Computed values

HoN (Fm-3m) (at 300 K) was studied in r²SCAN, where its frequency below which heat is carried in 100 nm grains (50%) equals 126 cm-1 and its frequency below which heat is carried in 100 nm grains (90%) equals 350 cm-1. Within r²SCAN, SrSiN₂ (P2₁/c) (T = 300 K) is found to have a frequency below which heat is carried in 100 nm grains (50%) of 124 cm-1 and a frequency below which heat is carried in 100 nm grains (90%) of 530 cm-1. Within r²SCAN, copper gallium diselenide (P3m1) (T = 300 K) is found to have a frequency below which heat is carried in 100 nm grains (50%) of 50 cm-1 and a frequency below which heat is carried in 100 nm grains (90%) of 104 cm-1. Within r²SCAN, Pt₃Ge₂ (Pnma) (T = 300 K) is found to have a frequency below which heat is carried in 100 nm grains (50%) of 40 cm-1 and a frequency below which heat is carried in 100 nm grains (90%) of 103 cm-1. Within r²SCAN, DyGaO3 (Pnma) (at 300 K) is found to have a frequency below which heat is carried in 100 nm grains (50%) of 81 cm-1 and a frequency below which heat is carried in 100 nm grains (90%) of 288 cm-1. Within r2SCAN+U, calcium manganese pyrophosphate (P-1) (T = 600 K) is found to have a frequency below which heat is carried in 100 nm grains (50%) of 82 cm-1 and a frequency below which heat is carried in 100 nm grains (90%) of 559 cm-1. PrTbYb₂S₆ (P2₁/m) (T = 600 K) was studied in r2SCAN+rVV10, where its frequency below which heat is carried in 100 nm grains (50%) equals 55 cm-1 and its frequency below which heat is carried in 100 nm grains (90%) equals 106 cm-1. InAlSeS2 (Cmc21) (at 600 K) was studied in r2SCAN+rVV10, where its frequency below which heat is carried in 100 nm grains (50%) equals 49 cm-1 and its frequency below which heat is carried in 100 nm grains (90%) equals 141 cm-1. Within r²SCAN, Ca₅V₃O₁₃ (P6₃/m) (T = 300 K) is found to have a frequency below which heat is carried in 100 nm grains (50%) of 66 cm-1 and a frequency below which heat is carried in 100 nm grains (90%) of 254 cm-1. ScIn(BO₃)₂ (R-3) (T = 300 K) was studied in r²SCAN, where its frequency below which heat is carried in 100 nm grains (50%) equals 114 cm-1 and its frequency below which heat is carried in 100 nm grains (90%) equals 261 cm-1. Within r2SCAN+U, Zn3Mn9O16 (P-4m2) (at 300 K) is found to have a frequency below which heat is carried in 100 nm grains (50%) of 92 cm-1 and a frequency below which heat is carried in 100 nm grains (90%) of 312 cm-1. Within r²SCAN, Cs₄CaMg₃F₁₂ (R-3m) (T = 300 K) is found to have a frequency below which heat is carried in 100 nm grains (50%) of 47 cm-1 and a frequency below which heat is carried in 100 nm grains (90%) of 241 cm-1. YNbRh₂Bi₂ (Pmn2₁) (T = 300 K) was studied in r²SCAN, where its frequency below which heat is carried in 100 nm grains (50%) equals 56 cm-1 and its frequency below which heat is carried in 100 nm grains (90%) equals 101 cm-1. Sr3Bi2 (R-3) (at 300 K) was studied in r2SCAN+rVV10, where its frequency below which heat is carried in 100 nm grains (50%) equals 32 cm-1 and its frequency below which heat is carried in 100 nm grains (90%) equals 82 cm-1. BSeF (R3m) (T = 300 K) was studied in r2SCAN+rVV10, where its frequency below which heat is carried in 100 nm grains (50%) equals 90 cm-1 and its frequency below which heat is carried in 100 nm grains (90%) equals 175 cm-1. Ca₂MgF₆ (P4₂/mnm) (T = 300 K) was studied in r²SCAN, where its frequency below which heat is carried in 100 nm grains (50%) equals 93 cm-1 and its frequency below which heat is carried in 100 nm grains (90%) equals 268 cm-1. Within r2SCAN+U, clinopyroxene CaCoSi₂O₆ (T = 300 K) is found to have a frequency below which heat is carried in 100 nm grains (50%) of 116 cm-1 and a frequency below which heat is carried in 100 nm grains (90%) of 329 cm-1. Ca2MgS3 (P-3m1) (at 300 K) was studied in r²SCAN, where its frequency below which heat is carried in 100 nm grains (50%) equals 137 cm-1 and its frequency below which heat is carried in 100 nm grains (90%) equals 244 cm-1. Within r²SCAN, holmium niobate (C2/c) (T = 300 K) is found to have a frequency below which heat is carried in 100 nm grains (50%) of 86 cm-1 and a frequency below which heat is carried in 100 nm grains (90%) of 363 cm-1. Within r²SCAN, CaAgAsO4 (Cmcm) (at 300 K) is found to have a frequency below which heat is carried in 100 nm grains (50%) of 72 cm-1 and a frequency below which heat is carried in 100 nm grains (90%) of 231 cm-1. Sr₂CaF₆ (Immm) (T = 600 K) was studied in r²SCAN, where its frequency below which heat is carried in 100 nm grains (50%) equals 79 cm-1 and its frequency below which heat is carried in 100 nm grains (90%) equals 240 cm-1. Ca₃Si₉B₃₆C (R3m) (T = 300 K) was studied in r²SCAN, where its frequency below which heat is carried in 100 nm grains (50%) equals 144 cm-1 and its frequency below which heat is carried in 100 nm grains (90%) equals 318 cm-1. Within r²SCAN, chopinite magnesium phosphate (T = 300 K) is found to have a frequency below which heat is carried in 100 nm grains (50%) of 105 cm-1 and a frequency below which heat is carried in 100 nm grains (90%) of 228 cm-1. V₃OF₅ (C2/m) (T = 300 K) was studied in r2SCAN+U, where its frequency below which heat is carried in 100 nm grains (50%) equals 105 cm-1 and its frequency below which heat is carried in 100 nm grains (90%) equals 226 cm-1. Within r2SCAN+rVV10, Sr₅Te₄Se (I4/mmm) (T = 300 K) is found to have a frequency below which heat is carried in 100 nm grains (50%) of 63 cm-1 and a frequency below which heat is carried in 100 nm grains (90%) of 103 cm-1. Ca₃TeS₂ (P-3m1) (T = 300 K) was studied in r2SCAN+rVV10, where its frequency below which heat is carried in 100 nm grains (50%) equals 105 cm-1 and its frequency below which heat is carried in 100 nm grains (90%) equals 194 cm-1. Ca₂MgAs₂ (Cmc2₁) (T = 300 K) was studied in r2SCAN+rVV10, where its frequency below which heat is carried in 100 nm grains (50%) equals 67 cm-1 and its frequency below which heat is carried in 100 nm grains (90%) equals 140 cm-1. Ba₂Ni(BO₃)₂ (C2/m) (T = 300 K) was studied in r2SCAN+U, where its frequency below which heat is carried in 100 nm grains (50%) equals 69 cm-1 and its frequency below which heat is carried in 100 nm grains (90%) equals 212 cm-1. Sr₂ScSbO₆ (P2₁/c) (T = 300 K) was studied in r²SCAN, where its frequency below which heat is carried in 100 nm grains (50%) equals 86 cm-1 and its frequency below which heat is carried in 100 nm grains (90%) equals 349 cm-1. Ba2BiInSe5 (Cmc21) (at 300 K) was studied in r2SCAN+rVV10, where its frequency below which heat is carried in 100 nm grains (50%) equals 38 cm-1 and its frequency below which heat is carried in 100 nm grains (90%) equals 98 cm-1. Within r²SCAN, Ba2ZrF8 (Pnma) (at 300 K) is found to have a frequency below which heat is carried in 100 nm grains (50%) of 46 cm-1 and a frequency below which heat is carried in 100 nm grains (90%) of 277 cm-1. UP2S6 (P42/m) (at 300 K) was studied in r2SCAN+rVV10, where its frequency below which heat is carried in 100 nm grains (50%) equals 35 cm-1 and its frequency below which heat is carried in 100 nm grains (90%) equals 131 cm-1.